Computed values

* Os(0001), 25 °C, 100 Pa: our DFT code (PBE) minimum exchange energy with the second layer 0.00 eV, forward barrier of the O + H step 1.58 eV, energy barrier for the OH + H reaction 0.79 eV
* LaHfRh2 (Cmcm), (010) surface: r2SCAN+rVV10 surface energy per unit area 0.86 J m-2
* sodium hydride (P63/mmc): r²SCAN computed lowest direct bandgap 3.27 eV
* BiOBr2 (I4/mmm), (1 1 2)-oriented surface: r2SCAN+rVV10 surface energy per unit area 0.36 J m-2
* CdCu2I4 (I-42m): HSE06+D3 magnetic moment per atom 0.00 μB/atom
* ThCs2B6O12 (R-3): HSE06 computed energy gap 7.15 eV
* B2 MgLi (Pm-3m), face: (1 0 0): r2SCAN, with faces that PET-OMat relaxed and DFT didn't nanoparticle formation energy at a size of 5 nm, from slabs relaxed only with a machine-learned interatomic potential 0.045 eV per atom
* ZnTe grown at 900 °C (anion share 0.4) with Li at a doping level of 10^18 cm⁻³: VASP (PBEsol with hybrid band edges) decimal logarithm of the hole number density per cubic centimetre 17.41, base-10 logarithm of the equilibrium solubility in cm⁻³ 20.90, supersaturation (μ − μ_sat) -0.560 eV
* MgPtCu (Pnma): r²SCAN magnetic moment per atom 0.00 μB/atom
* BaAl2 (Fd-3m), (110) surface: r²SCAN surface energy per unit area 0.61 J m-2
* Zn2GaSe3Br (P1): HSE06 computed lowest direct bandgap 2.75 eV
* InNiAsO6 (P312): HSE06 computed energy gap 2.97 eV
* Ga10ScLu5O24 (I-4c2): r²SCAN calculated density 7.44 g cm⁻³, energy above the lowest-energy combination of other phases 10 meV/atom, E_coh 5.83 eV per atom
* CsCu5Se3 (Pmma), ion: Cu, by: vacancy: the learned potential PET-MAD (on structures that it relaxed and DFT didn't) activation energy for Cu vacancy hopping (machine-learned force field) 0.40 eV
* ZnThSbN (P4/nmm): r²SCAN magnetic moment per atom 0.00 μB/atom
* GaZrSb (I4/mmm): r²SCAN average volume per atom 21.5 Å³ per atom